oxygen interstitial at the NiGe(001)/Ge(001) interface, 1.03×10¹⁴ per cm²
functional: r²SCAN
remark: another sort of site lies lower; the contact is strongly strained; an idealized interface; this method failed its lab check
relative energy of an interstitial in bulk germanium (main interface site as zero): 0.98 eV
interstitial site energy at the interface, referenced to the main interface site: 0.00 eV
substitutional impurity energy on the nickel site in the bulk region of NiGe, referenced to the principal interface site: 1.71 eV
ΔE (interstitial in NiGe interior minus main interface site): 2.15 eV

film of GaGeTe(0001) [R-3m] on MoS2(0001) [R3m]
functional: r²SCAN+rVV10
ideal work of separation: 0.25 J/m2
shortest distance across the interface: 3.60 Å
interface dipole potential step ΔV: -0.13 eV

AlxGa1−xN (x = 0.25)/AlxGa1−xN (x = 0.125) interface (substrate: AlN(0001))
functional: HSE06 + spin-orbit coupling
conduction band offset ΔEc (positive if lower in the first layer): -0.153 eV
calculated bandgap of the first layer: 3.856 eV
calculated bandgap of the second layer: 3.584 eV

film of La(0001) [P63/mmc] on Ti2AlC(0001) [P63/mmc]
functional: r²SCAN+rVV10
ideal work of separation: 2.74 J/m2
shortest distance across the interface: 3.02 Å
CPD: -1.43 eV

film of InBi(102) [P4/nmm] on Nb2O5(100) [C2/c]
functional: r²SCAN+rVV10
shortest distance across the interface: 2.20 Å
interface dipole potential step ΔV: -0.63 eV

film of MoS2(0001) [R3m] on PbO(100) [Pbcm]
functional: r²SCAN+rVV10
ideal work of separation: 0.35 J/m2
shortest distance across the interface: 3.61 Å
interface dipole potential step ΔV: 0.35 eV

CdSiAs2(110) [I-42d]/MgSiAs2(110) [I-42d] stack
functional: r²SCAN+rVV10 with HSE06 band edges
remark: not checked against measurements
valence band offset ΔEv (positive if lower in the substrate): 0.41 eV
conduction band offset ΔEc (positive if lower in the substrate): 0.11 eV

Bi in place of As or P at the interface of In0.5Ga0.5P on GaAs(001), 1.56×10¹⁴ per cm²
functional: r²SCAN
interfacial segregation energy relative to bulk GaAs: 0.00 eV
interfacial segregation energy relative to bulk In0.5Ga0.5P: -0.14 eV
impurity energy difference (In0.5Ga0.5P bulk minus GaAs bulk): 0.14 eV
band offset shift (In0.5Ga0.5P − GaAs): 0.00 eV

SrZrxTi1−xO3 (x = 0.75)/PbHfO3 interface (substrate: LaInO3(001))
functional: a dielectric-dependent hybrid + spin-orbit coupling
valence band offset ΔEv (positive if lower in the second layer): -0.913 eV
calculated bandgap of the first layer: 4.617 eV
calculated bandgap of the second layer: 3.333 eV

film of TaVO5(100) [Pnma] on InGaN2(110) [Pmc21] [wurtzite (10-10)]
functional: r²SCAN+rVV10
ideal work of separation: 0.52 J/m2
shortest distance across the interface: 1.98 Å
interface dipole potential step ΔV: 0.76 eV

β-Al0.25In0.25Ga1.5O3/β-AlxIn1−xGaO3 (x = 0.5) interface (substrate: β-Al0.25In0.25Ga1.5O3(010))
functional: a dielectric-dependent hybrid + spin-orbit coupling
conduction band offset ΔEc (positive if lower in the first layer): -0.071 eV
calculated bandgap of the first layer: 4.944 eV
calculated bandgap of the second layer: 4.694 eV

double-layer Ag2IF(H2O)
functional: r²SCAN+rVV10
W_sep: 0.569 J/m2
interfacial shear stiffness: 26.0 GPa/nm
gap between the layers' outermost nuclei: 0.514 Å

film of SrHfO3(010) [Pnma] on Cu(100) [Fm-3m]
functional: r²SCAN+rVV10
remark: this method missed its lab check
film's static dielectric constant along the surface normal: 28.5

HfZrO4(001) [P21] [ferroelectric hafnia (100)]/LiCl(100) [Fm-3m] stack
functional: r²SCAN+rVV10 with HSE06 band edges
valence band offset ΔEv (positive if lower in the substrate): 0.11 eV
conduction band offset ΔEc (positive if lower in the substrate): -2.06 eV

P4/mmm MnIr(101) on Pnnm CrB4(001)
functional: r²SCAN+rVV10
ideal work of separation: 5.10 J/m2
shortest distance across the interface: 2.15 Å
CPD: 0.10 eV

LaAlO3(0001) [R-3c]/MgB9N(0001) [R-3m] stack
functional: r²SCAN+rVV10 with HSE06 band edges
valence band offset ΔEv (positive if lower in the substrate): -2.48 eV
conduction band offset ΔEc (positive if lower in the substrate): 0.41 eV